DFT results

We ran GGA-PBEsol on FeIr2Zn (R-3m) (spins tetrahedral) (remark: doubtful) and found that its near-Fermi-level density of states (DOS, window half-width ≈ 0.4 eV) is 0.924 states/eV per atom and its ΔE vs. the FM-start solution is 73.29 meV per Fe atom.
When Al₃Sc₉O₂ (P3̄m1, No. 164) is calculated with rMS-RPBEl (remark: doubtful: the average over energy may be far from the value at the Fermi level itself, and can even change the other way), the near-Fermi-level density of states (DOS, window half-width ≈ 0.4 eV) is 0.853 states/eV per atom.
We ran r2SCAN meta-GGA on Sn₈GePb₇ (P4̄, No. 81) ((110) in-plane biaxial strain of -2.4%) and found that its near-Fermi-level density of states (DOS, window half-width ≈ 0.4 eV) is 0.163 states/eV per atom and its average in-plane normal stress (+ tensile, − compressive) is -1.624 GPa.
When Hf2Co3Si (P63/mmc) is calculated with rMS-RPBEl, the near-Fermi-level density of states (DOS, window half-width ≈ 0.4 eV) is 0.749 states/eV per atom.
When HfNbCS (P-6m2) is calculated with TPSS, the near-Fermi-level density of states (DOS, window half-width ≈ 0.4 eV) is 0.338 states/eV per atom.
We ran r2SCAN meta-GGA on HfTi2PdNi3P4 (Pm) (on the lattice of HfTi2PdNi3As4) and found that its near-Fermi-level density of states (DOS, window half-width ≈ 0.4 eV) is 0.385 states/eV per atom, its polycrystalline shear modulus in the Voigt-Reuss-Hill approximation is 62.31 GPa, its Hill Young's modulus EH is 155.1 GPa, its Poisson's ratio (Hill) is 0.244, its polycrystalline P-wave velocity is 5.279 km s⁻¹ and its vt (polycrystal) is 3.070 km s⁻¹.
When Bi₂ScBa₇O₂ (I4/mmm, No. 139) (at the lattice parameters of Ba₇GaBi₂O₂) is calculated with GGA-PBEsol, the near-Fermi-level density of states (DOS, window half-width ≈ 0.4 eV) is 0.899 states/eV per atom.
When PtPdFe₂Te₈ (C2/m, No. 12) (biaxially strained by +2% in the (001) plane, cell otherwise fixed) is calculated with r2SCAN meta-GGA (remark: doubtful: the cells may be in different spin or electronic states, so their differences needn't come from the stated change), the near-Fermi-level density of states (DOS, window half-width ≈ 0.4 eV) is 0.562 states/eV per atom, the degree of spin polarisation around EF is -9.39 %, the maximum site-projected spin moment is 2.461 μB, the strain energy is 0.568 meV atom⁻¹ and the average in-plane normal stress (+ tensile, − compressive) is 0.941 GPa.